Simulation summary

With DFT (r2SCAN), we obtain for YReB4 [Pbam] a reflectance at 58.4 nm by TDDFT of 19.5 %, a reflectance at 30.4 nm by TDDFT of 1.79 %, a depth of absorption at 58.4 nm by TDDFT of 9.5 nm and a depth of absorption at 30.4 nm by TDDFT of 25.9 nm.

With DFT (LDA), we obtain for Li2MgSiS4 [Pnma] a reflectance at 58.4 nm by TDDFT of 5.9 %, a reflectance at 30.4 nm by TDDFT of 0.13 %, a depth of absorption at 58.4 nm by TDDFT of 25.9 nm and a depth of absorption at 30.4 nm by TDDFT of 480.4 nm.